Formula; Symmetry; Functional; Remark; Enthalpy of mixing ΔH_mix from the C2 end members Ag₂Ga₂S₃Se and Ag₂Ga₂S₃Te [meV atom⁻¹]
triclinic Ga₄Ag₄S₆TeSe; P1; DFT (LDA); doubtful: it includes the strain energy of another functional's geometry; 2.289